First-principles data

Calculations on Ag2BrI (R3m) with GGA-PBEsol yield a lattice parameter a of 4.460 Å and a c-axis length of 21.73 Å.

Calculations on AlGaAsSb (Pm) with DFT-LDA yield a V/N of 25.1 A^3/atom.

With PET-OMAD-S (machine-learned potential), we obtain for TiNbGe4 (F222) (remark: without LO-TO splitting) a highest phonon wavenumber at q = 0 (without LO–TO splitting) of 295 1/cm.

With GGA-PBE, we obtain for a (0 1 0)-oriented orthorhombic ferrous disulfide surface (10.8-Å-thick slab) (remark: doubtful) an avg. NN distance rNN of 2.192 Å, a z_max − z_min of the slab's atomic positions of 9.482 Å and a minimum nearest-neighbour distance of 2.114 Å.

With rev-vdW-DF2, we obtain for Pb3S2Se (P-3m1) (remark: doubtful: it includes the strain energy of another functional's geometry) a ΔHf of -0.63 eV per atom.

With r²SCAN, we obtain for δ-titanium(II) hydride a D(E) averaged from about 0.2 eV below to about 0.2 eV above EF of 0.559 states/eV per atom and a ⟨vF⟩ of 1.962 10⁵ m/s.

With GGA-PBE, we obtain for a substitutional S impurity at the N site (next to 2 Al and 4 Sc) in YSc2AlN4 (Pmmm) (1 out of 16) (remark: doubtful: it includes the strain energy of another functional's geometry) a substitutional energy of 0.98 eV.

With rev-vdW-DF2, we obtain for a substitutional Fe impurity at the Mo site (site 3 of 4) in Mo4S5Se3 (P3m1) (dopant: Fe, 8.33%) a theoretical HOMO-LUMO gap of 0.000 eV.

Calculations on a sheet of WMoSe2Te2 with GGA-PBEsol yield an orientationally averaged effective hole mass (harmonic average) of 0.637 m₀.

Calculations on Sb substituting for Mg (site 2 of 2) in Mg2Zn3S5 (R3m) (1 in 8) with r²SCAN yield a lattice parameter a of 3.882 Å, a c-axis length of 48.59 Å, a doped-site bond distance d_avg, averaged over the 4 nearest neighbours of 2.709 Å and a per-atom volume change ΔV/V0 of 1.673 %.

Calculations on a (1 0 0)-oriented PtNiGe2 surface (Pmn21) (5.4-Å-thick slab) with GGA-PBEsol yield a work function φ of 4.67 eV.

Calculations on NbW2Mo3 (Amm2) with GGA-PBE yield a lattice parameter a of 3.185 Å, a unit-cell parameter b of 4.521 Å, a c-axis length of 13.50 Å, a density of 12.78 g/cm³, an avg. NN distance rNN of 2.737 Å and a minimum nearest-neighbour distance of 2.722 Å.